1. HfTi₂SrO₆ (P4/mmm): DFT (r2SCAN) formation energy -2.96 eV atom⁻¹
2. Ti3Se4Te2 (P-3m1): DFT-PBE (remark: doubtful: it includes the strain energy of another functional's geometry) formation energy -0.96 eV atom⁻¹